Computed values

| Compound | Space group | System | Functional | Remark | Result |
|---|---|---|---|---|---|
| (3 0 1) Ni$_{8}$Ge surface | I4/mmm, #139 | terminated by Ni$_{8}$Ge over Ni$_{8}$Ge | DFT-r2SCAN | - | work function Φ 4.91 eV |
| Gd$_{2}$ZrO$_{5}$ | Cmcm, #63 | - | DFT-r2SCAN | - | ΔH$_{f}$ -3.70 eV/atom |
| (10$\bar{1}$0) HfMnGe surface | P$\bar{6}$2m, #189 | terminated by Hf over Ge | DFT-r2SCAN | - | outward relaxation of surface Hf atoms relative to the slab center -0.20 Å |
| BaLaGaO$_{4}$ | P2$_{1}$2$_{1}$2$_{1}$, #19 | neutral $\mathrm{Vac_{O}}$ center, 4a site (0.15, 0.75, 0.46), O-rich conditions | DFT-r2SCAN | - | formation energy without structural relaxation 5.33 eV; total moment difference (final − initial) 0.0 μ_B |
| ScAlCO | P63mc | interstitial H | DFT-HSE06 | - | (-/+) defect level above the top of the valence band 1.79 eV; (-/+) defect level below the bottom of the conduction band 0.38 eV |
| monoclinic ZrO$_{2}$ | - | $\mathrm{Ge_{Zr}}$–$\mathrm{C_{O}}$ | PBE0 | some electrons of C_O–Ge_Zr(-4) may be the host's own | pair binding energy (energy cost of separating the pair) for $\mathrm{C_{O}}$′′ + $\mathrm{Ge_{Zr}}$′′ → ($\mathrm{C_{O}}$–$\mathrm{Ge_{Zr}}$)′′′′ -0.83 eV |
| AgZn3InS5 | P1 | S vacancy, site 1a at 0.39 0.02 0.99 | DD-RSH-CAM | further charges may be stable | (0/2+) defect level above the top of the valence band 1.21 eV; (0/2+) defect level below the bottom of the conduction band 1.82 eV |
| LiTa3O8 | C2/c | (110) surface, ending in O over O, from the bulk band edges | DFT-r2SCAN | - | VBM depth below vacuum 9.33 eV |
| Sr$_{3}$P$_{6}$O$_{6}$N$_{8}$ | P$\bar{3}$, #147 | $\mathrm{N_{O}}$ center | DD-RSH-CAM | - | (0/+) defect level above the top of the valence band 1.00 eV; (0/+) defect level below the bottom of the conduction band 6.37 eV; (-/0) defect level above the top of the valence band 2.35 eV; (-/0) defect level below the bottom of the conduction band 5.02 eV |
| (1 0 0) RhSnS surface | P2$_{1}$/c, #14 | terminated by S over Rh | DFT-r2SCAN | - | E$_{surf}$ 1.01 J/m² |
| Cd4TeSeS2 | I-42m | interstitial H | r²SCAN+rVV10 with HSE06 band edges | - | (-/+) defect level above the top of the valence band 1.45 eV; (-/+) defect level below the bottom of the conduction band 0.14 eV |
| (1 1 $\bar{1}$) ordered AgGaTe$_{1.5}$S$_{0.5}$ surface | C2, #5 | terminated by AgTe over Ga, from the bulk band edges | DFT-HSE06 | - | EA 4.18 eV |